HISS gives vacant O site in amorphous In–Hf oxide (In:Hf = 5:1) (Fermi level at the conduction band minimum, against ½O2) (remark: a learned potential made the glass; not checked against measurements; some of its traps are shallow in r2SCAN, and may ionise in a larger cell) a σ of the defect formation energy E^f over all sampled sites for q = 0 of 0.55 eV.